Computed values

[PET-OMat-S (machine-learned potential)] Ga₅PtW₂ (space group P4/mmm): formation energy = 0.13 eV per atom